Crystal & Space group & Method & Band strength A of the most intense infrared absorption with the HSE06 hybrid functional [km/mol per formula unit] & Volume-normalized sum of all IR mode intensities calculated with HSE06 [km/mol per Å³] & HSE06 intensity of the strongest IR band as a share of the total IR intensity [%] \\
\hline
CsBi(CO3)2 & P21 & HSE & 2247 & 40.59 & 29 \\